[RPBE//rev-vdW-DF2] the reaction CH3CCHC* → CH2CCHC* + H* on Rh(111) (remark: not checked against measurements): reaction energy E_rxn, non-interacting separate adsorbates = -0.03 eV
[r2SCAN+rVV10//rev-vdW-DF2] CHNH2(a) → CHNH(a) + H(a) on the Ru(10-15) facet (remark: not checked against measurements): reaction energy E_rxn, non-interacting separate adsorbates = -0.80 eV
[RPBE//rev-vdW-DF2] NH_ad → H_ad + N_ad on MoSi2(10-11) (hexagonal, Si termination) (remark: not checked against measurements): reaction energy E_rxn, non-interacting separate adsorbates = 0.58 eV
[rev-vdW-DF2] reaction Ti(N(CH3)2)* → Ti(CH3NCH2)* + H* on Si-terminated C49-TiSi2(021) (axes a < c < b) (remark: this method puts whole depositions too far uphill): reaction energy E_rxn, non-interacting separate adsorbates = 0.18 eV
[r2SCAN+rVV10] amorphous HfO2 with 6.7×10¹⁴ OH/cm², reaction O-H* + Hf(OtBu)4 → O-Hf(OtBu)3* + tBuOH (Hf(OtBu)4 = tetrakis(tert-butoxo)hafnium) at a full inhibitor layer of acetylacetone (enol) (bound by Hacac + OH* → C5H7O2* + H2O; 3.3 per nm²), less one molecule per cell,, 1.19 nm² cell (remark: not checked against measurements; a surface atom is drawn up, over an unknown barrier; one patch of a glass that a learned potential made): reaction energy from the separated reactants to the adsorbed products = 0.74 eV, net reaction energy with reactants and products at infinite separation = 1.12 eV
[ωB97M-V//r2SCAN+rVV10 with a CCSD(T) cluster correction] model SiOCH: methylated a-SiO2, 2.8 Si-CH3 nm⁻², 1.4 OH nm⁻², reaction OH* + EtSH → SEt* + H2O (EtSH = ethanethiol), 1.45 nm² cell (remark: not checked against measurements; one patch of a glass that a learned potential made; the slab may have a lower form): reaction energy from the separated reactants to the adsorbed products = 0.06 eV, net reaction energy with reactants and products at infinite separation = 0.38 eV, desorption energy of the gaseous by-product = 0.32 eV
[optB88-vdW//rev-vdW-DF2] reaction C6H6* → cyclo[CCHCHCHCHCH]* + H* on Si-terminated tetragonal WSi2(112) (remark: not checked against measurements): reaction energy E_rxn, non-interacting separate adsorbates = -0.37 eV
[rev-vdW-DF2] the reaction AlH3(N(CH3)3)* → AlH3* + N(CH3)3* on Cu(111) (remark: this method puts whole depositions too far uphill): reaction energy E_rxn, non-interacting separate adsorbates = 0.35 eV